With SCAN, we obtain for Bi incorporated on the Cd sublattice in cadmium pyrotantalate in Fd-3m, No. 227 (1 in 8) (remark: doubtful: it includes the strain energy of another functional's geometry) a substitutional energy of 1.47 eV.
Calculations on Ga incorporated on the Pb sublattice in PbMgSeTe in R3m, No. 160 (1 in 7) with r2SCAN+rVV10 yield a substitutional energy of 0.99 eV.
Calculations on Cd incorporated on the Ga sublattice in gallium(III) arsenide in I-4m2, No. 119 (under -3% of biaxial strain in the (001) plane, 1 in 16) with PBE+D3 (remark: doubtful: it includes the strain energy of another functional's geometry) yield a substitutional energy of 0.95 eV.
Calculations on Ta incorporated on the Sc sublattice in B2 ScAl in Pm-3m, No. 221 (1 in 16) with DFT-PBEsol yield a substitutional energy of 1.49 eV.
With AM05, we obtain for Bi incorporated on the Ta sublattice (site 2 of 2) in TaWN$_{2}$ in Pmm2, No. 25 (1 in 6) (remark: doubtful: it includes the strain energy of another functional's geometry) a substitutional energy of 6.16 eV.
Calculations on Sb incorporated on the Ge sublattice (site 1 of 3) in Ge$_{3}$Si$_{7}$ in Cm, No. 8 (1 in 9) with SevenNet-l3i5 (machine-learned potential) yield a substitutional energy of 0.83 eV.
With MS2, we obtain for Cl substituting for Se (site 1 of 3) in Mg4SSe3 in R3m (1 in 12) (remark: doubtful: it includes the strain energy of another functional's geometry) a substitutional energy of 1.60 eV.
With DFT-r2SCAN, we obtain for substitutional Nb on the Ti site in HfTiGa2As2 in C2 (on 1 of 6 sublattice sites) (remark: doubtful: it includes the strain energy of another functional's geometry) a substitutional energy of 0.11 eV.
With DFT-PBE, we obtain for Fe incorporated on the Si sublattice (site 1 of 2) in LuSi$_{2}$NbO$_{8}$ in I-4m2, No. 119 (1 in 6) (remark: doubtful: it includes the strain energy of another functional's geometry) a substitutional energy of 5.65 eV.
Calculations on Cd incorporated on the Ga sublattice in ScGaAl$_{2}$N$_{4}$ in Pm, No. 6 (1 in 4) with PET-OMat-S (machine-learned potential) yield a substitutional energy of 3.20 eV.
With optB88-vdW, we obtain for substitutional I on the S site (site 2 of 2) in Hf2SSeTe2 in Cm (on 1 of 4 sublattice sites) (remark: doubtful: it includes the strain energy of another functional's geometry) a substitutional energy of 1.17 eV.
With DFT-PBEsol, we obtain for Te-site Sb in Cd3SSeTe in P3m1, no. 156 (on 1 of 4 sublattice sites) a substitutional energy of 1.29 eV.